Simulation summary

Formula  System  Theory  Isotropic HFCC of ⁷Li [MHz]  ⁷Li dipolar hyperfine coupling T (A∥ = a_iso + 2T) [MHz]  ⁷Li quadrupole coupling constant (QCC) [MHz]  ∫(ρ↑ − ρ↓) dV over the atom's Voronoi cell [electrons]
beta-Ga2O3  complex formed by lithium at the gallium position and a vacant oxygen site, charge +2, spin 1, on the Ga site with 4 O at a mean 1.84 Å and the O site with 3 Ga at a mean 1.91 Å, about Cs symmetry, nucleus: Li with 3 O at 1.76 to 1.84 Å, part of the defect, 1.84 Å from the atom with the most spin  PBEsol on HSE06 geometries  -3.51  1.42  -0.41  -0.004